First-principles data

magnesium solute at the Σ9 (221)[1-10] coincidence-site-lattice symmetric tilt boundary in bcc molybdenum, 1 solute atom per 0.89 nm² / PBEsol (remark: the same calculation in r2SCAN missed its lab check) / E_seg at the most favorable segregation site, relative to a substitutional site in bulk Mo (negative if bound): -0.87 eV